Calculated properties

Within DFT-r2SCAN, orthorhombic Ti3Mo3Re (Pnma) is found to have a shear modulus of 47 GPa and an E of 130 GPa.
Within DFT-r2SCAN, CaLaMgPN4 (I-4) is found to have a shear modulus of 48 GPa and an E of 129 GPa.
Within r2SCAN+rVV10, monoclinic Rh2BiSb (P21/m) is found to have a shear modulus of 49 GPa and an E of 132 GPa.
Within DFT-r2SCAN, Cr2CuB2 (I-4m2) is found to have a shear modulus of 164 GPa and an E of 391 GPa.
La2Ni2Ga (Immm) was studied in DFT-r2SCAN, where its shear modulus equals 25 GPa and its E equals 67 GPa.
Nb4O9(O2) (P1) was studied in DFT-r2SCAN, where its shear modulus equals 70 GPa and its E equals 179 GPa.
orthorhombic K6Ba6In5AlP12 (P21212) was studied in r2SCAN+rVV10, where its shear modulus equals 13 GPa and its E equals 35 GPa.
rhombohedral Hf15TiO9N15 (R3) was studied in DFT-r2SCAN, where its shear modulus equals 104 GPa and its E equals 271 GPa.
Within DFT-r2SCAN, cubic La3Sb5O12 (I-43m) is found to have a shear modulus of 38 GPa and an E of 94 GPa.
CeBiHf6Si8O32 (I-4) was studied in DFT-r2SCAN, where its shear modulus equals 104 GPa and its E equals 272 GPa.
orthorhombic VO (Pmmn) was studied in DFT-r2SCAN, where its shear modulus equals 99 GPa and its E equals 252 GPa.
Within DFT-r2SCAN, trigonal ScHfTiC2 (P-3m1) is found to have a shear modulus of 98 GPa and an E of 239 GPa.
LiSr2Mg2AlN4 (P21/c) was studied in DFT-r2SCAN, where its shear modulus equals 71 GPa and its E equals 172 GPa.
Within DFT-r2SCAN, rhombohedral Tm2Rh3Ge (R-3m) is found to have a shear modulus of 60 GPa and an E of 159 GPa.
Within DFT-r2SCAN, Pd22Se3 (C222) is found to have a shear modulus of 27 GPa and an E of 74 GPa.
orthorhombic Co5Pt4 (Cmcm) was studied in DFT-r2SCAN, where its shear modulus equals 79 GPa and its E equals 214 GPa.
Within DFT-r2SCAN, monoclinic Cs3CuMgSF4 (P21/m) is found to have a shear modulus of 7 GPa and an E of 18 GPa.
Within DFT-r2SCAN, orthorhombic ScTi2O5 (Cmcm) is found to have a shear modulus of 73 GPa and an E of 192 GPa.
Within DFT-r2SCAN, σ-Nb2Al is found to have a shear modulus of 89 GPa and an E of 227 GPa.
Nb3VO4 (Pm-3n) was studied in DFT-r2SCAN, where its shear modulus equals 141 GPa and its E equals 355 GPa.
Within r2SCAN+D4, monoclinic Ge4SiS6 (Cc) is found to have a shear modulus of 7 GPa and an E of 20 GPa.
tetragonal Mg14BeAl (P4/mmm) was studied in DFT-r2SCAN, where its shear modulus equals 18 GPa and its E equals 47 GPa.
Within r2SCAN+rVV10, monoclinic CaY2HfSe6 (C2/m) is found to have a shear modulus of 21 GPa and an E of 54 GPa.
Within DFT-r2SCAN, trigonal InGa6Al5O18 (P3) is found to have a shear modulus of 115 GPa and an E of 296 GPa.
Within r2SCAN+rVV10, Na2CuSbTe3 (P213) is found to have a shear modulus of 10 GPa and an E of 26 GPa.
hexagonal Y3O2 (P63/mmc) was studied in DFT-r2SCAN, where its shear modulus equals 36 GPa and its E equals 94 GPa.
Within DFT-r2SCAN, tetragonal Pd4Pt4Sn (I4/mmm) is found to have a shear modulus of 55 GPa and an E of 152 GPa.
Within DFT-r2SCAN, trigonal CuTaS2 (P-3m1) is found to have a shear modulus of 29 GPa and an E of 73 GPa.
Within r2SCAN+rVV10, tetragonal CsKAl6O4N4 (I-42d) is found to have a shear modulus of 64 GPa and an E of 164 GPa.
Within DFT-r2SCAN, Zr3Ge2Sb4 (Pmm2) is found to have a shear modulus of 68 GPa and an E of 166 GPa.
orthorhombic ScGaTe2Se (Pnma) was studied in DFT-r2SCAN, where its shear modulus equals 18 GPa and its E equals 46 GPa.
Within DFT-r2SCAN, hexagonal Cu3Pa7O19 (P63/m) is found to have a shear modulus of 46 GPa and an E of 124 GPa.